Computed values

compound & space group & functional & result \\
\hline
V14Cd3C7 & P-3m1, trigonal & r2SCAN & ρ 6.57 g cm⁻³; atomization energy per atom 5.54 eV atom⁻¹; D(EF) 0.452 per eV per atom \\
SrZnGe & P63/mmc, hexagonal & r2SCAN & ρ 5.11 g cm⁻³; ΔE vs. competing phases -82 meV atom⁻¹; atomization energy per atom 3.01 eV atom⁻¹; D(EF) 0.14 per eV per atom \\
double perovskite Ba2DyTaO6 & I4/m, tetragonal & r2SCAN & ρ 7.86 g cm⁻³; ΔE vs. competing phases -84 meV atom⁻¹ \\
Nb3I6F & Cmce, orthorhombic & r2SCAN+rVV10 & ρ 5.19 g cm⁻³; atomization energy per atom 3.90 eV atom⁻¹ \\
RbNbTeO6 & P-4m2, tetragonal & r2SCAN+rVV10 & ρ 4.93 g cm⁻³; atomization energy per atom 5.11 eV atom⁻¹ \\
ZrGaAl & Cmmm, orthorhombic & r2SCAN & ρ 5.89 g cm⁻³; ΔE vs. competing phases 67 meV atom⁻¹; atomization energy per atom 4.61 eV atom⁻¹; D(EF) 0.29 per eV per atom \\
CuMo2O6 & P-1, triclinic & r2SCAN+U & ρ 4.54 g cm⁻³ \\
Tl3NbS4 & Pnma, orthorhombic & r2SCAN+rVV10 & ρ 6.03 g cm⁻³; ΔE vs. competing phases 10 meV atom⁻¹; atomization energy per atom 4.03 eV atom⁻¹ \\